tetragonal MnFe<sub>4</sub>PdNi<sub>4</sub> (space group P4mm, No. 99), Co at the Ni position (site 3 of 4), x_Co = 12.5%
functional: DFT-PBEsol
DOS within ~0.4 eV of E<sub>F</sub>: 0.985 states/eV per atom
electron spin polarization in an energy window around E<sub>F</sub>: -25.09 %
total magnetic moment per cell: 34.18 μB
maximum spin magnetic moment on a single atom: 3.182 μB

tetragonal Pt<sub>4</sub>AgTe<sub>8</sub> (space group I-4m2, No. 119), Se at the Te position (4-fold site), sublattice concentration 1/16
functional: vdW-DF-C09
DOS within ~0.4 eV of E<sub>F</sub>: 0.420 states/eV per atom

monoclinic EuPt<sub>2</sub>Si<sub>2</sub> (space group C2/m, No. 12), Sb at the Si position, sublattice concentration 1/12
functional: DFT-r2SCAN
DOS within ~0.4 eV of E<sub>F</sub>: 1.176 states/eV per atom
electron spin polarization in an energy window around E<sub>F</sub>: -0.20 %
maximum spin magnetic moment on a single atom: 6.775 μB

orthorhombic Lu<sub>3</sub>ScCS<sub>3</sub> (space group Amm2, No. 38)
functional: DFT-PBEsol
DOS within ~0.4 eV of E<sub>F</sub>: 0.274 states/eV per atom
mixing enthalpy with respect to Cmmm Sc<sub>4</sub>CS<sub>3</sub> and Cmmm Lu<sub>4</sub>CS<sub>3</sub>: 11.52 meV atom⁻¹

tetragonal Ca<sub>2</sub>MgPt<sub>4</sub>Al<sub>3</sub> (space group P-4m2, No. 115), neutral missing Pt atom (site 3 of 3), supercell of 40 atoms
functional: DFT (LDA)
DOS within ~0.4 eV of E<sub>F</sub>: 0.451 states/eV per atom

cubic Mo<sub>3</sub>Cu (space group Pm-3n, No. 223)
functional: MS2
DOS within ~0.4 eV of E<sub>F</sub>: 0.819 states/eV per atom

orthorhombic Cr<sub>5</sub>Al (space group Cmmm, No. 65), Ge at the Al position, sublattice concentration 1/4
functional: DFT-PBEsol
remark: doubtful: the moment doesn't fit the electron count, so bands are partly filled on this k-mesh
DOS within ~0.4 eV of E<sub>F</sub>: 0.613 states/eV per atom
electron spin polarization in an energy window around E<sub>F</sub>: 2.54 %
total magnetic moment per cell: 9.839 μB
maximum spin magnetic moment on a single atom: 1.506 μB

PdSnSe<sub>3</sub>, P at the Se position (next to 3 Pd) in a sheet, sublattice concentration 1/12
functional: DFT-HSE06
remark: doubtful: the average over energy may be far from the value at the Fermi level itself, and can even change the other way
DOS within ~0.4 eV of E<sub>F</sub>: 0.239 states/eV per atom

monoclinic TaNi<sub>2</sub>S<sub>3</sub> (space group P2<sub>1</sub>/m, No. 11)
functional: DFT (LDA)
DOS within ~0.4 eV of E<sub>F</sub>: 0.607 states/eV per atom

tetragonal ordered TiPtCuIn<sub>0.5</sub>Al<sub>0.5</sub> (space group P-4m2, No. 115), neutral antisite Ti on the Al sublattice, supercell of 32 atoms
functional: DFT (LDA)
DOS within ~0.4 eV of E<sub>F</sub>: 0.488 states/eV per atom

NiSiP2 (space group P3m1), Ga substituting for Si, 1 in 9
functional: DFT-r2SCAN
DOS within ~0.4 eV of E<sub>F</sub>: 0.367 states/eV per atom

VNiGe (space group Pnma)
functional: DFT-PBEsol
DOS within ~0.4 eV of E<sub>F</sub>: 0.890 states/eV per atom

TiNiCu4Al2 (space group Pmmm), Ge substituting for Al (next to 2 Al, 8 Cu and 2 Ti), under +1% of biaxial strain in the (010) plane ({100} on the underlying tetragonal axes), 25% Ge
functional: DFT-HSE06
DOS within ~0.4 eV of E<sub>F</sub>: 0.396 states/eV per atom

monoclinic Mg<sub>8</sub>In<sub>3</sub> (space group C2/m, No. 12)
functional: DFT (LDA)
DOS within ~0.4 eV of E<sub>F</sub>: 0.407 states/eV per atom

monoclinic YIn<sub>2</sub>SnSe<sub>4</sub> (space group P2/m, No. 10)
functional: r²SCAN+SOC
DOS within ~0.4 eV of E<sub>F</sub>: 0.302 states/eV per atom

rhombohedral Li<sub>2</sub>NiO<sub>6</sub>I (space group R3, No. 146), neutral antisite Li on the I sublattice, supercell of 40 atoms
functional: DFT-r2SCAN
remark: doubtful
DOS within ~0.4 eV of E<sub>F</sub>: 0.158 states/eV per atom
electron spin polarization in an energy window around E<sub>F</sub>: 2.07 %
total magnetic moment per cell: 9.913 μB
maximum spin magnetic moment on a single atom: 1.131 μB

cubic Au<sub>3</sub>Cu (space group Pm-3m, No. 221)
functional: DFT-r2SCAN
DOS within ~0.4 eV of E<sub>F</sub>: 0.261 states/eV per atom

tetragonal ScHf<sub>2</sub>Pt<sub>2</sub> (space group P4/mbm, No. 127), Ti at the Sc position, sublattice concentration 1/6
functional: DFT (LDA)
DOS within ~0.4 eV of E<sub>F</sub>: 0.980 states/eV per atom

A15 Nb<sub>3</sub>Si, Bi at the Si position, x_Bi = 6.25%
functional: DFT (LDA)
DOS within ~0.4 eV of E<sub>F</sub>: 1.053 states/eV per atom

Mg9Si5 (space group P63/m), Co substituting for Mg (4-fold site), 1 in 18
functional: DFT-r2SCAN
DOS within ~0.4 eV of E<sub>F</sub>: 0.272 states/eV per atom

L12 TiAl<sub>3</sub> (space group Pm-3m, No. 221), Na at the Ti position, sublattice concentration 1/8
functional: rev-vdW-DF2
DOS within ~0.4 eV of E<sub>F</sub>: 0.494 states/eV per atom

tetragonal Mg<sub>4</sub>Ag<sub>3</sub>In (space group P4/mmm, No. 123), neutral missing Ag atom (site 2 of 3), supercell of 64 atoms
functional: DFT-HSE06
DOS within ~0.4 eV of E<sub>F</sub>: 0.237 states/eV per atom

triclinic TiPtS<sub>2</sub>Te<sub>2</sub> (space group P1, No. 1)
functional: r²SCAN+rVV10
DOS within ~0.4 eV of E<sub>F</sub>: 0.231 states/eV per atom

tetragonal Ba<sub>2</sub>S (space group P4/nmm, No. 129), neutral missing Ba atom (13-fold site), supercell of 24 atoms
functional: DFT (LDA)
DOS within ~0.4 eV of E<sub>F</sub>: 0.650 states/eV per atom

orthorhombic Ca<sub>2</sub>Zn<sub>7</sub>Cu<sub>5</sub>Ge<sub>4</sub> (space group Fmm2, No. 42)
functional: DFT (LDA)
DOS within ~0.4 eV of E<sub>F</sub>: 0.288 states/eV per atom

tetragonal MgRhCu<sub>2</sub> (space group P4/mmm, No. 123), neutral missing Mg atom, supercell of 32 atoms
functional: r²SCAN+SOC
DOS within ~0.4 eV of E<sub>F</sub>: 0.570 states/eV per atom

hexagonal Ba<sub>4</sub>SrIn<sub>6</sub> (space group P-6m2, No. 187), Ga at the In position (10-fold site), sublattice concentration 1/18
functional: DFT-PBEsol
DOS within ~0.4 eV of E<sub>F</sub>: 0.695 states/eV per atom

monoclinic Y<sub>6</sub>Rh<sub>5</sub>Ga (space group C2/m, No. 12), neutral C interstitial defect, supercell of 24 atoms
functional: DFT-PBEsol
DOS within ~0.4 eV of E<sub>F</sub>: 0.516 states/eV per atom

tetragonal ZrNi<sub>2</sub>Si<sub>2</sub> (space group I4/mmm, No. 139), Cu at the Ni position, sublattice concentration 1/10
functional: HSE12s
DOS within ~0.4 eV of E<sub>F</sub>: 0.344 states/eV per atom

orthorhombic IrMoO<sub>5</sub> (space group Amm2, No. 38), vanadium at the Mo position, sublattice concentration 1/4
functional: BLYP
remark: doubtful: the average over energy may be far from the value at the Fermi level itself, and can even change the other way
DOS within ~0.4 eV of E<sub>F</sub>: 0.284 states/eV per atom

tetragonal KCuFCl<sub>2</sub> (space group I4/mcm, No. 140)
functional: DFT-r2SCAN
DOS within ~0.4 eV of E<sub>F</sub>: 0.239 states/eV per atom

orthorhombic Hf<sub>6</sub>Fe<sub>2</sub>CoN<sub>6</sub> (space group Fmmm, No. 69)
functional: DFT-PBEsol
DOS within ~0.4 eV of E<sub>F</sub>: 0.429 states/eV per atom
electron spin polarization in an energy window around E<sub>F</sub>: -23.85 %
maximum spin magnetic moment on a single atom: 0.852 μB
mixing enthalpy with respect to I4/mmm Hf<sub>2</sub>CoN<sub>2</sub> and I4/mmm Hf<sub>2</sub>FeN<sub>2</sub>: 2.123 meV atom⁻¹